According to r²SCAN+rVV10, a two-dimensional crystal of ordered CrI0.5Br2.5 (remark: doubtful) has an ionization potential (IP) of 6.70 eV. At the DFT (PBEsol) level, Li2 N2 Sn1 (P-3m1, no. 164) (+1.12% shear, axes [0001] and [1-100]) shows an energy relative to the unstrained structure of 0.360 meV atom⁻¹ and a shear stress of 1.027 GPa. According to RPBE+D3, ordered Ga0.5Al0.5Sb (Cm, no. 8) has an electron band mass of 0.06 m_e. At the DFT (PBEsol) level, Ba2VNbO6 (P4/mmm) (-1.5% uniaxial strain along [001]) shows a mean transverse strain ε_trans of 0.336 %. At the GFN1-xTB (tight binding) level, ordered Zr0.25Ti0.75O2 (C222, no. 21) (-2.4% strain along the [001] axis, no transverse cell relaxation) shows an energy relative to the unstrained structure of 4.950 meV atom⁻¹ and a uniaxial stress (tension positive) of -6.269 GPa. At the hybrid DFT (HSE06) level, As2Se3 (diarsenic triselenide) (C2/m, no. 12) shows a computed Eg^dir of 1.086 eV. Experimentally, As2Se3 (phase not stated) has a smallest direct gap of 2.0 eV (single crystal, 300 K, optical absorption). According to r²SCAN+SOC, rocksalt scandium monoantimonide (at the lattice parameters of ScBi) has an electronic DOS g(EF) of 0.139 states/eV per atom. At the DFT (LDA) level, ScGaN2 (C2/m) (remark: doubtful: it includes the strain energy of another functional's geometry) shows an E_form of -1.52 eV/atom. At the DFT (PBEsol) level, Co7 Mn1 (P4/mmm, no. 123) (+2.4% (001) biaxial strain) shows a mean atomic volume of 10.6 Å³/atom. At the DFT (PBE) level, a two-dimensional crystal of C (carbon) (uniaxial strain of -2% in the sheet plane, transverse to the shortest primitive vector) (remark: doubtful: the k-mesh, or the interpolation on it, may be too coarse; without LO-TO splitting) shows a highest Γ-point phonon frequency of 1637 cm⁻¹. At the DFT (LDA) level, O8 Si3 Zr1 (C222, no. 21) (remark: doubtful: it includes the strain energy of another functional's geometry) shows an E_form of -3.03 eV/atom. According to DFT (PBE), Co1 Pt1 Si2 (P21, no. 4) has a mean atomic volume of 12.8 Å³/atom. At the HSEsol level, a two-dimensional crystal of Pt1 S4 Sn1 shows a computed band gap Eg of 2.14 eV. According to DFT (r2SCAN), ordered PbS0.5Se0.5 (P4/mmm, no. 123) (pressurized to 2 GPa) has a relative volume change of -3.367 %. According to PET-MAD-S 1.6 (machine-learned potential), Hf1 Si1 Ta1 Zr1 (Pm, no. 6) has a Voigt–Reuss–Hill shear modulus of 46.53 GPa, a polycrystalline Young's modulus (Hill) of 124.8 GPa, a polycrystalline Poisson's ratio ν (Hill average) of 0.341, a longitudinal wave velocity of the polycrystalline aggregate of 4.316 km/s, a polycrystalline transverse sound velocity of 2.118 km/s and a θD^el of 264.6 K. At the GW (G0W0@LDA) level, wurtzite aluminum monophosphide (pressurized to 0.5 GPa) shows a computed band gap Eg of 2.78 eV. In the lab, AlP (phase not stated) at ambient pressure shows a band gap of 2.45 eV (approximate).